crystal & symmetry & case & method & remark & result \\
\hline
Au$_{3}$Cu$_{3}$Sn$_{2}$ & #47 & - & PET-OMat-S (machine-learned potential) & - & lowest optical phonon frequency at Γ (imaginary shown as negative) 35.59 1/cm \\
Cu$_{7}$In & #225 & - & PBEsol & - & lowest optical phonon frequency at Γ (imaginary shown as negative) 78.85 1/cm \\
RuNiPtAl & #216 & - & SOGGA & - & lowest optical phonon frequency at Γ (imaginary shown as negative) 147.5 1/cm \\
BiAgSeTe & R-3m & - & MACE-MPA-0+D3(BJ) (machine-learned potential) & - & lowest optical phonon frequency at Γ (imaginary shown as negative) 25.05 1/cm \\
SnPd2SbBi2 & Cm & - & PET-MAD-S 1.6 (machine-learned potential) & doubtful: it relaxed to a cell whose proportions differ from the given one's by over 8% & lowest optical phonon frequency at Γ (imaginary shown as negative) 33.17 1/cm \\
Mg$_{2}$ZnO$_{3}$ & #139 & under biaxial strain of +1% in the (100) plane, other dimensions fixed & PBEsol & - & lowest optical phonon frequency at Γ (imaginary shown as negative) 155.4 1/cm; orientationally averaged electronic relative permittivity ε$_{r}$,∞ 3.886; mean long-wavelength refractive index 1.971 \\
IrNi & I41/amd & - & PBEsol & - & lowest optical phonon frequency at Γ (imaginary shown as negative) 151.9 1/cm \\
Y$_{6}$Co$_{4}$AgAu & #139 & - & r²SCAN & doubtful & lowest optical phonon frequency at Γ (imaginary shown as negative) 59.59 1/cm \\
Ir2Pt2Cu3 & C2/m & - & PET-OMat-S (machine-learned potential) & - & lowest optical phonon frequency at Γ (imaginary shown as negative) 92.41 1/cm \\
Cu4P3Se4 & P-1 & - & PET-OMAD-S (machine-learned potential) & - & lowest optical phonon frequency at Γ (imaginary shown as negative) 41.58 1/cm \\
AgAu$_{2}$In & #36 & - & PBEsol & - & lowest optical phonon frequency at Γ (imaginary shown as negative) 15.56 1/cm \\
Au2In2Sb & P3m1 & - & PET-OMAD-S (machine-learned potential) & - & lowest optical phonon frequency at Γ (imaginary shown as negative) 53.13 1/cm \\
SrHfSb2O8 & P-3m1 & - & PBEsol & - & lowest optical phonon frequency at Γ (imaginary shown as negative) -103.5 1/cm; strong-absorption edge at α = 10 × 10⁴ cm⁻¹ 3.377 eV; reflectance (589 nm) 12.63 %; optical constant n at 589 nm 2.103; optical constant k at λ = 589 nm 0.000; optical constant n at 193 nm 2.120 \\
Fe3Co2Ni & P-3m1 & - & EAM (force field) & - & lowest optical phonon frequency at Γ (imaginary shown as negative) 136.4 1/cm \\
Mn3ZnGe2 & P6/mmm & - & SevenNet-0 (machine-learned potential) & - & lowest optical phonon frequency at Γ (imaginary shown as negative) -74.93 1/cm \\
LiLaTe$_{2}$ & #166 & - & HSE06 & - & lowest optical phonon frequency at Γ (imaginary shown as negative) 88.16 1/cm \\
ScPtAu$_{2}$ & #123 & - & SevenNet-0 (machine-learned potential) & - & lowest optical phonon frequency at Γ (imaginary shown as negative) 53.56 1/cm \\
Zn$_{5}$CdGeO$_{8}$ & #71 & - & MACE-MPA-0 (machine-learned potential) & - & lowest optical phonon frequency at Γ (imaginary shown as negative) 55.91 1/cm \\
Pb$_{2}$CdSnTe$_{4}$ & #160 & - & PET-MAD-S 1.6 (machine-learned potential) & - & lowest optical phonon frequency at Γ (imaginary shown as negative) 21.91 1/cm \\
TaRuCoAl & #47 & - & MACE-MPA-0 (machine-learned potential) & - & lowest optical phonon frequency at Γ (imaginary shown as negative) 118.7 1/cm \\
sudovikovite (platinum diselenide) & - & +0.75% (0001) biaxial strain & r²SCAN+D3(BJ) & - & lowest optical phonon frequency at Γ (imaginary shown as negative) 173.8 1/cm \\
BaNiSnGe2 & I4mm & - & SevenNet-l3i5 (machine-learned potential) & - & lowest optical phonon frequency at Γ (imaginary shown as negative) 71.13 1/cm \\
silicon & #12 & - & LDA & - & lowest optical phonon frequency at Γ (imaginary shown as negative) 76.67 1/cm \\
Y3GaO & Pm-3m & - & MACE-MPA-0 (machine-learned potential) & - & lowest optical phonon frequency at Γ (imaginary shown as negative) 120.3 1/cm \\